First-principles data

B$_{2}$IrV$_{2}$ (Pnnm, no. 58), dilute Cu dopant by r2SCAN (remark: it replaces Ir; with a chemical potential of -0.35 eV for the replaced atom) => heat of solution with respect to the pure elemental solute 0.62 eV
ZrO2 (Pca21), P on O's site, site 4a at 0.13 0.43 0.36 by DD-RSH-CAM (remark: further charges may be stable) => (3+/+) thermodynamic transition level above the valence band edge 3.61 eV, (3+/+) thermodynamic transition level below the conduction band edge 2.83 eV, (+/-) thermodynamic transition level above the valence band edge 3.93 eV, (+/-) thermodynamic transition level below the conduction band edge 2.51 eV
MgSnN2 (I-42d), Sb on Sn's site by DD-RSH-CAM => (+/0) thermodynamic transition level above the valence band edge 2.55 eV, (+/0) thermodynamic transition level below the conduction band edge 0.03 eV
(001) F$_{7}$RhSr$_{2}$ surface (P2$_{1}$/c, no. 14), Sr-terminated, with F, F and F beneath by r2SCAN => energy of occupied surface states above the valence band maximum 0.29 eV, energy separation of unfilled surface states below the conduction-band bottom 0.30 eV, mean of the two principal surface stresses (tension positive) 0.2 N/m
(10$\bar{1}$0) F$_{6}$NiSrZn surface (P$\bar{3}$1c, no. 163), terminated by 4 F, with ZnNi beneath, from the bulk band edges by r²SCAN+U => ionization potential 7.73 eV
(010) O$_{4}$SnTi surface (Cm, no. 8), O-terminated, with TiSnO$_{2}$ beneath by r2SCAN => surface energy γ 1.04 J m-2
(001) La$_{2}$NiO$_{4}$ surface (I4/mmm, no. 139), O-terminated, with La beneath, from the bulk band edges by r²SCAN+U => E$_{vac}$ − E$_{CBM}$ 2.20 eV
CuBSe2 (Pna21), B vacancy, in the growth that favours it most by r²SCAN with HSE06 band edges => charge-state 0 formation energy (E$_{F}$ at the VB maximum) 2.00 eV, charge-state -1 formation energy (E$_{F}$ at the VB maximum) 2.16 eV, charge-state -2 formation energy (E$_{F}$ at the VB maximum) 2.68 eV, charge-state -3 formation energy (E$_{F}$ at the VB maximum) 3.64 eV
(011) MnPS$_{3}$ surface (C2/m, no. 12), terminated by half a layer of S, with half a layer of S, MnP, half a layer of S and 2 S beneath by r²SCAN+rVV10 => mean of the two principal surface stresses (tension positive) 0.2 N/m
(210) rock salt LaN surface, LaN-terminated, with LaN beneath by r2SCAN => mean of the two principal surface stresses (tension positive) 0.4 N/m
InScSe$_{2}$ (R3m, no. 160), In on the Sc site (In$_\text{Sc}$), in the growth that favours it most by r²SCAN+rVV10 with HSE06 band edges (remark: further charges may be stable) => charge-state 0 formation energy (E$_{F}$ at the VB maximum) 0.48 eV
(001) beta-BaO$_{6}$P$_{2}$ surface, O-terminated, with O and P beneath, from the bulk band edges by HSE06 => E$_{vac}$ − E$_{CBM}$ 1.13 eV
CaO$_{4}$Y$_{2}$ (Fd$\bar{3}$m, no. 227), neutral vacancy on the O sublattice (V$_\text{O}$), O-rich by r2SCAN => defect formation energy (no ionic relaxation) 7.12 eV, net moment change 0.0 μB
Sr4Ga(CN2)N3 (P21/c), (001) surface, ending in 2 Sr over N, from the bulk band edges by HSE06 => E$_{vac}$ − E$_{CBM}$ -0.30 eV
diamond-cubic Ge (Fd$\bar{3}$m, no. 227), interstitial Fe (Fe$_\text{i}$) diffusion, q=0, unpaired electrons: 2 by r2SCAN (remark: The search reached its limit of time before it had tried every likely hop, so a lower path is likelier than usual; By the program's test, r2SCAN's top is a crossing of two electronic states, and not a smooth saddle) => energy barrier for three-dimensional migration 0.27 eV
triclinic WO3 (P-1), (010) surface, ending in 2 O over W2O4, from the bulk band edges by r2SCAN => ionization potential 8.13 eV